DFT results

1. InGaZnO4 in a low-density amorphous state at 5.53 g/cm³, In atom (bonded to 5 O; 3.84 Å from the defect) at an O vacancy holding two H (charge 0; as two H on metals; the missing O was bonded to 2 In, 1 Ga and 1 Zn; nearest metals Ga at 1.7 Å, Zn at 2.1 Å, In at 2.5 Å, In at 2.8 Å and Ga at 2.9 Å): DFT-r2SCAN (remark: not checked against measurements; a learned potential made the glass; with the core hole its sign may differ) ΔE_B(In 1s, initial state) with respect to the pristine-film In average -0.09 eV, initial-state In 1s core-level shift (CLS) from the same atom's binding energy in the pristine structure -0.14 eV